{"compound": "adsorbate-free TiN(100) paired with non-crystalline SiO2 bearing 4.1 OH per square nanometre", "system": "initial uptake of tricarbonyl(1,3-cyclohexadiene)ruthenium after the inhibitor (dimethylamino)trimethylsilane (100 Pa; a full layer wherever it stays), at 10 Pa precursor", "method": "transition-state theory on optB88-vdW//r2SCAN+rVV10 (no better than guessing on published processes)", "remark": "r2SCAN+rVV10 missed its lab check on sticking probabilities; first steps on ideal surfaces, not a film's selectivity; one patch of a glass that a learned potential made; the limits are for a further step that takes 1 s or no time; the slab has a lower form; this approach missed its lab check on selectivity; uptake on SiO2 is rough; uptake on TiN(100) may be too high", "lower bound of log10 of the TiN(100)-to-SiO2 uptake-rate ratio at 150 °C": 17.6, "lower bound of log10 of the TiN(100)-to-SiO2 uptake-rate ratio at 250 °C": 13.9, "upper limit of the base-10 logarithm of the uptake rate on TiN(100) relative to SiO2 at 150 °C": 53.3, "upper limit of the base-10 logarithm of the uptake rate on TiN(100) relative to SiO2 at 250 °C": 44.0}